Calculated properties

Q: What does DFT-r2SCAN give for BiSbCl8 [Pnma]?
A: The volumetric mass density is 3.16 g/cm^3, the energy above the convex hull of competing phases is 6 meV/atom and the atomization energy per atom is 2.45 eV atom⁻¹.

Q: What does DFT-r2SCAN give for WIn3N5 [P6_3/mmc]?
A: The calculated direct gap E_g^dir is 0.57 eV.

Task: estimate the DFT-r2SCAN result for Sr3O2 [Cmcm].
Answer: volumetric mass density 3.80 g/cm^3, energy above the convex hull of competing phases 22 meV/atom, atomization energy per atom 4.57 eV atom⁻¹ and density of states at the Fermi level 0.27 per eV per atom

Q: What does r2SCAN+U give for Mn4GaGeW2O12 [P-1]?
A: The calculated direct gap E_g^dir is 1.72 eV.